According to HISS, Si substituting for Ga, with H added, near the a-HfO₂/a-InGa₃Zn₂O₈ interface (d_int = 3.0 Å (in a-InGa₃Zn₂O₈, from interface #1)) (remark: one site in one model; not checked against measurements) has an E_bind of H (isolated-atom reference, positive = stable against loss of the atom), EF at the amorphous InGa₃Zn₂O₈ VBM of 6.39 eV, a binding energy Eb referenced to an isolated H atom, positive for a bound state, for the Fermi level at the middle of the amorphous InGa₃Zn₂O₈ band gap of 4.48 eV and an energy gain on capture of a free H atom (positive if bound), Fermi level at the a-InGa₃Zn₂O₈ conduction band minimum of 2.57 eV.
According to DFT (r2SCAN), Cu substituting for Ga, with H added, near the a-Al₂O₃/a-InGaZnO₄ interface (d_int = 1.9 Å (in a-InGaZnO₄, from interface #1)) (remark: one site in one model; an unsure charge correction; not checked against measurements) has a binding energy of H relative to a free H atom (positive if bound), charge state -1 before and after binding of 3.20 eV and an energy gain on capture of a free H atom (positive if bound), Fermi level at the a-InGaZnO₄ conduction band minimum of 3.65 eV.
According to HISS, the C_Si–H complex near the interface between SiO₂ and the polar faces of 4H-SiC (0.8 Å from the SiO₂/4H-SiC(0001) Si-face interface (interface 1), on the 4H-SiC side) (remark: one site in one model; the passivant doesn't stay bonded at the defect; not checked against measurements) has a binding energy of H relative to a free H atom (positive if bound), charge state 0 before and after binding of 2.72 eV and a BE w.r.t. free H atom (positive = bound, midgap EF in 4H-SiC) of 2.72 eV.
According to HISS, O vacancy with added H near the amorphous SiO₂/amorphous InGaZnO₄ interface (model 2) (d_int = 5.7 Å (in a-SiO₂, from interface #1)) (remark: one site in one model; not checked against measurements) has a binding energy of H relative to a free H atom (positive if bound), charge state +1 before and after binding of 4.03 eV, a binding energy of H relative to a free H atom (positive if bound), charge state 0 before and after binding of 1.13 eV and an energy gain on capture of a free H atom (positive if bound), Fermi level at the a-InGaZnO₄ conduction band minimum of 1.33 eV.
According to DFT (r2SCAN), a V_O–H complex near the a-Al₂O₃/bixbyite In₂O₃(001) interface (d_int = 0.1 Å (in a-Al₂O₃, from interface #1)) (remark: one site in one model; includes a wider rearrangement of the stack; the passivant doesn't stay bonded at the defect; not checked against measurements) has a binding energy of H relative to a free H atom (positive if bound), charge state +1 before and after binding of 3.12 eV.
According to hybrid DFT (HSE06), a Si dangling bond (backed by three O) with added H near the interface of SiO2 on Si(110) (4.3 Å into the amorphous SiO2 from interface 2) (remark: one site in one model; a lower structure may be missing; this method missed its lab check) has a binding energy of H relative to a free H atom (positive if bound), charge state 0 before and after binding of 4.25 eV, an energy required to remove H as a free atom with EF at the top of the Si valence band of 3.40 eV, an Eb vs. free H atom (EF at Si midgap, positive if bound) of 3.96 eV and an energy gained on binding a free hydrogen atom when the Fermi level lies at the conduction band minimum of silicon of 4.25 eV.
According to DFT (r2SCAN), V_O–H complex near the a-HfO₂/a-InGaZn₄O₇ interface (d_int = 1.0 Å (in a-HfO₂, from interface #1)) (remark: one site in one model; the defect moves or rebonds away from this site; a lower structure may be missing; the passivant doesn't stay bonded at the defect; includes a wider rearrangement of the stack; its depth differs with its charge; not checked against measurements) has an E_bind of H (isolated-atom reference, positive = stable against loss of the atom), EF at the amorphous InGaZn₄O₇ VBM of 4.22 eV, a binding energy Eb referenced to an isolated H atom, positive for a bound state, for the Fermi level at the middle of the amorphous InGaZn₄O₇ band gap of 3.56 eV and an energy gain on capture of a free H atom (positive if bound), Fermi level at the a-InGaZn₄O₇ conduction band minimum of 2.90 eV.
According to HISS, V_O–H complex near the a-HfO₂/a-InGaZnO₄ interface (d_int = 2.4 Å (in a-InGaZnO₄, from interface #1)) (remark: one site in one model; includes a wider rearrangement of the stack; a lower structure may be missing; the passivant doesn't stay bonded at the defect; its depth differs with its charge; not checked against measurements) has an E_bind of H (isolated-atom reference, positive = stable against loss of the atom), EF at the amorphous InGaZnO₄ VBM of 6.42 eV, a binding energy Eb referenced to an isolated H atom, positive for a bound state, for the Fermi level at the middle of the amorphous InGaZnO₄ band gap of 4.64 eV and an energy gain on capture of a free H atom (positive if bound), Fermi level at the a-InGaZnO₄ conduction band minimum of 2.86 eV.
At the hybrid DFT (HSE06) level, Mg substituting for In, with H added, near the a-HfO₂/a-In₃GaZn₂O₈ interface (d_int = 3.2 Å (in a-In₃GaZn₂O₈, from interface #1)) (remark: one site in one model; not checked against measurements) shows a binding energy of H relative to a free H atom (positive if bound), charge state 0 before and after binding of 4.57 eV, an E_bind of H (isolated-atom reference, positive = stable against loss of the atom), EF at the amorphous In₃GaZn₂O₈ VBM of 4.72 eV, a binding energy Eb referenced to an isolated H atom, positive for a bound state, for the Fermi level at the middle of the amorphous In₃GaZn₂O₈ band gap of 4.15 eV and an energy gain on capture of a free H atom (positive if bound), Fermi level at the a-In₃GaZn₂O₈ conduction band minimum of 3.02 eV.
According to DFT (r2SCAN), Al on Ga's site with added H near the interface of amorphous Al2O3 on amorphous InGa3Zn2O8 (2.1 Å into the amorphous InGa3Zn2O8 from interface 1) (remark: one site in one model; not checked against measurements) has an E_bind of H (isolated-atom reference, positive = stable against loss of the atom), EF at the amorphous InGa₃Zn₂O₈ VBM of 4.67 eV, a binding energy Eb referenced to an isolated H atom, positive for a bound state, for the Fermi level at the middle of the amorphous InGa₃Zn₂O₈ band gap of 3.81 eV and an energy gain on capture of a free H atom (positive if bound), Fermi level at the a-InGa₃Zn₂O₈ conduction band minimum of 2.96 eV.
At the HISS level, Ti substituting for Zn, with H added, near the a-Al₂O₃/a-InGaZn₄O₇ interface (d_int = 2.3 Å (in a-InGaZn₄O₇, from interface #1)) (remark: one site in one model; includes a wider rearrangement of the stack; not checked against measurements) shows a binding energy of H relative to a free H atom (positive if bound), charge state +2 before and after binding of 2.38 eV, an E_bind of H (isolated-atom reference, positive = stable against loss of the atom), EF at the amorphous InGaZn₄O₇ VBM of 5.14 eV and a binding energy Eb referenced to an isolated H atom, positive for a bound state, for the Fermi level at the middle of the amorphous InGaZn₄O₇ band gap of 3.44 eV.
At the hybrid DFT (HSE06) level, V_In–H complex near the a-HfO₂/a-In₂O₃ interface (d_int = 3.0 Å (in a-In₂O₃, from interface #1)) (remark: one site in one model; includes a wider rearrangement of the stack; not checked against measurements) shows an energy gain on capture of a free H atom (positive if bound), Fermi level at the a-In₂O₃ conduction band minimum of 6.27 eV.
According to DFT (r2SCAN), W substituting for In, with H added, near the a-Al₂O₃/a-In₃GaZn₂O₈ interface (d_int = 2.5 Å (in a-In₃GaZn₂O₈, from interface #1)) (remark: one site in one model; includes a wider rearrangement of the stack; not checked against measurements) has a binding energy of H relative to a free H atom (positive if bound), charge state +2 before and after binding of 2.99 eV.